Calculated properties

crystal & symmetry & system & theory & result & experiment \\
\hline
(110)-oriented LaUAs$_{2}$ surface & #123 & 5.9 Å film & PBEsol+D3(BJ) & electron work function 3.40 eV & - \\
(110)-oriented L21 ZrNi$_{2}$Sn surface & - & 11.0 Å film & PBEsol & electron work function 4.11 eV & - \\
W$_{3}$Mo$_{8}$ & #12 & Re on the Mo site (site 4 of 4), 1 in 24 & r²SCAN & density of states within about 0.4 eV of the Fermi energy 0.567 states/eV per atom & - \\
zinc-blende SiGe & - & - & LDA & computed max. energy gap near E$_{F}$ 0.541 eV; computed energy separation between the highest filled and lowest empty states 0.541 eV & Si0.5Ge0.5 (alloy, amorphous): optical gap = 1.45 eV (film, hydrogenated a-Si,Ge:H, about 50 at.% Ge, glow discharge, Tauc plot) \\
Ti$_{2}$Al$_{3}$ & #139 & - & PBEsol & E$_{f}$ -0.15 eV atom⁻¹ & - \\
Cu3AlGa2Te6 & P31m & - & PBEsol+D3(BJ) & E$_{f}$ -0.10 eV atom⁻¹ & - \\
Ti$_{2}$NiAs & #2 & - & r²SCAN & a-axis length 3.564 Å; unit-cell parameter b 4.994 Å; c 7.085 Å & - \\
CaMg$_{6}$Zn$_{6}$ & #191 & - & PET-OMAD-S (machine-learned potential) & lowest zone-center optical phonon frequency (negative if imaginary) 55.41 cm⁻¹ & - \\